H-covered 4H-SiC(11-20), reaction Al(CH3)3(g) + H* → Al(CH3)2* + CH4(g) (exchange with a surface group; the two bonds swap partners) at a surface Si atom, 1.07 nm² cell; r2SCAN+rVV10; Al-Si distance at the transition state (a bond that the reaction forms) 2.77 Å; C-H distance at the transition state (a bond that the reaction forms) 1.55 Å; Al-C distance at the transition state (a bond that the reaction breaks) 2.13 Å; Si-H distance at the transition state (a bond that the reaction breaks) 1.95 Å; lower bound on the transition state's imaginary frequency 1226 cm-1